Simulation summary

When the etch step (*O)SiF3 + HF(g) → *OH + SiF4(g) (HF breaking the last Si-O back bond, with a neighbouring group of the surface as the proton's relay; once the site has reacted with 1 HF) on α-quartz SiO2(0001) with 9.7 geminal silanols per nm² (1.44 nm² cell) is calculated with r2SCAN+rVV10 (remark: this method missed its lab check on barriers; a higher saddle may lie on the way), the barrier height measured from the adsorbed state is 0.99 eV, the transition-state energy vs. reactants at infinite separation is 0.37 eV and the reverse activation energy from the adsorbed products is 1.04 eV.
When the reaction GeH3* + H* → GeH2* + H2(g) (elimination from an adsorbed fragment; the group's H leaves with the other site's H, and its Ge atom bonds to that site) at two neighbouring rebonded atoms at a step's foot (Si-GeH3 and Si-H) on otherwise H-covered Si(001)-2×1 with rebonded SB steps (4.73 nm² cell) is calculated with rev-vdW-DF2//r2SCAN+rVV10 (remark: not checked against measurements), the activation energy E_a is 2.56 eV and the reverse activation energy from the adsorbed products is 1.69 eV.
We ran HSE06-D3(BJ)//r2SCAN+rVV10 on the reaction BH3(g) + H* → BH2* + H2(g) (exchange with a surface group; the two bonds swap partners) at a surface Si atom on H-covered Si₀.₅Ge₀.₅(001) 2×1 surface, epitaxially strained by −2.0% to match Si (2.36 nm² cell) (remark: not checked against measurements; one random arrangement of the alloy; other bonds change too) and found that its energy barrier measured from an intermediate is 0.75 eV, its saddle-point energy relative to the separated reactants is -0.14 eV, its reverse activation energy from the adsorbed products is 0.06 eV and its overall barrier height, largest energy difference between any state and a later, higher one, counting desorption is 0.78 eV.